second intermediate in the aqueous cleavage of the Si-Ge bond of Si(GeH3)(OH)2-GeH3 (a cluster model of SiGe) by HF with HCl, 3 further explicit waters, etchant at 1 mol/L, its parts already together, associative path; at this point: adduct
functional: B3LYP-D4/C-PCM
Si–Ge distance to the leaving group: 2.522 angstrom
new-bond length d(Si–F): 1.759 angstrom
new bond–leaving group bond angle: 180 °

transition state of the first step in aqueous-phase Si-Ge cleavage of the SiGe model compound SiF3-Ge(SiH3)3 by H2O, 3 further explicit waters, in pure water, associative path; at this point: Si-O forms and H transfer
functional: B3LYP-D4/C-PCM
Si–Ge distance to the leaving group: 2.388 angstrom
absolute value of the imaginary frequency: 200 1/cm
incipient Si–O bond length: 2.281 angstrom
angle between the incoming and leaving groups at the reaction center: 177 °

first intermediate in the aqueous cleavage of the Si-Ge bond of Si(OH)2-Ge on an edge of a ten-atom cage cut from silicon and capped with H, as on a (100) face, with Si elsewhere (a cluster model of SiGe) by HF, 3 further explicit waters, etchant at 1 mol/L, associative path; at this point: adduct
functional: B3LYP-D4/C-PCM
Si–Ge distance to the leaving group: 2.616 angstrom
new-bond length d(Si–F): 1.741 angstrom
new bond–leaving group bond angle: 177 °

TS1 for Si–Ge bond cleavage in Si(GeH3)(OH)F-GeH3 (SiGe cluster model) by aqueous OH⁻, 3 further explicit waters, etchant at 1 mol/L, associative path; at this point: Si-O forms and 2 H transfers
functional: B3LYP-D4/C-PCM
Si–Ge distance to the leaving group: 2.393 angstrom
absolute value of the imaginary frequency: 609 1/cm
incipient Si–O bond length: 2.721 angstrom
angle between the incoming and leaving groups at the reaction center: 75 °